Carbon at an interstitial site neighboring a substitutional carbon atom in diamond cubic Si (Fd-3m) (charge 0, spin 1, about D2d symmetry, nucleus: Si with 4 Si at 2.35 to 2.36 Å, 9.24 Å from the atom with the most spin, mean of 8 alike) was studied in r²SCAN on HSE06 geometries (remark: the isotropic part lacks core polarization), where its isotropic ²⁹Si hyperfine coupling a equals -3.55 MHz and its axial ²⁹Si hyperfine coupling b (A∥ = a + 2b) equals -0.12 MHz.